Calculated properties

Calculations on titanium(10-10) surface (space group P6/mmm, #191) (18.5 Å thick) with DFT (PBEsol) (remark: doubtful: it includes the strain energy of another functional's geometry) yield a surface energy of 2.55 J/m2. As measured, Ti (phase not stated) has a mean surface energy of 1.69 J/m² (solid-vapor, at the melting point).
Calculations on ordered In0.25Ga0.75As0.75Sb0.25(0 1 0) surface (space group Cm, #8) (6.2 Å thick) with DFT (PBEsol) yield an electron affinity of 4.76 eV.
With PBE+D3(BJ), we obtain for HP3-silicon disulfide(1 1 0) surface (8.0 Å thick) an electron affinity of 4.40 eV.
Calculations on a two-dimensional (2D) nanosheet of hafnium ditelluride (space group P-3m1, #164) (2 ML) with RPBE yield a work function of 4.64 eV.
Calculations on PtNiSi(1 1 0) surface (space group F-43m, #216) (3.9 Å thick) with DFT (PBE) yield a work function of 5.12 eV.
With PBE+D3(BJ), we obtain for a two-dimensional (2D) nanosheet of ordered InSe0.75S0.25 (space group Cm, #8) (1-layer-thick film) a mean electron effective mass of 0.20 m_e.
Calculations on a neutral La interstitial in La3AgSiS7 (space group P63) (24-atom cell) with DFT (r2SCAN) yield a largest shift of a host atom of 1.124 Å.
With DFT (PBE), we obtain for a two-dimensional (2D) nanosheet of ordered W0.25Mo0.75S2 (space group Cm, #8) (2 ML) a mean electron effective mass of 0.41 m_e.
With DFT-LDA, we obtain for CsCrAsPTe7 (space group P1, #1) a net magnetic moment of 0.27 μB/atom.
Calculations on the (110) surface of MoCrAl (space group I4mm) (11.0 Å film) with DFT (r2SCAN) (remark: doubtful: it includes the strain energy of another functional's geometry) yield a surface energy of 2.35 J/m2.
Calculations on a (001)-oriented film of vanadium carbide (~8 Å thick, outermost V replaced by Zr) with rev-vdW-DF2 yield a density of states within about 0.2 eV of the Fermi level of 0.480 states/eV per atom.
Calculations on a two-dimensional (2D) nanosheet of SnSb2Te4 with hybrid DFT (HSE06) yield an electron affinity of 4.17 eV.